the first transition state in the aqueous cleavage of the Si-O bond of Si(OH)2F-OH by H2F3⁻ (3 further explicit waters, etchant at 1 mol/L, associative path; at this point: Si-F forms) was studied in B3LYP-D4/C-PCM, where its Si-O distance (bond to the leaving group) equals 1.634 Å, its magnitude of the imaginary frequency equals 186 cm-1, its Si-F distance (forming bond) equals 2.233 Å and its angle between the forming bond and the bond to the leaving group equals 87 degrees.